With r2SCAN, we obtain for Ag5Re3O12 (space group P1) (spin-unpolarized) a crystallographic density D_x of 5.70 g/cm^3 and an energy of cohesion of 4.75 eV atom⁻¹.